DFT results

Calculations on Li single atom on pristine GaSe monolayer, free-standing with rev-vdW-DF2 on r2SCAN+rVV10 geometries (remark: the same calculation in r2SCAN+rVV10 missed its lab check; may not be converged) yield a maximum binding energy over all sites, relative to the free atom (positive = bound) of 1.21 eV and an ETS − E_free atom for penetration through the sheet of -0.09 eV.
Calculations on one sodium atom on free-standing monolayer 1H-WS₂ with oxygen in place of one sulfur of the upper face with HSE06+rVV10 on r2SCAN+rVV10 geometries (remark: the same calculation in r2SCAN+rVV10 missed its lab check) yield a maximum binding energy over all sites, relative to the free atom (positive = bound) of 1.33 eV, an ETS − E_free atom for penetration through the sheet of 6.99 eV, a relative energy of the deepest site (zero: adatom on pristine sheet) of -0.37 eV and an energy at the through-sheet saddle point with respect to an adatom on the defect-free sheet of 7.95 eV.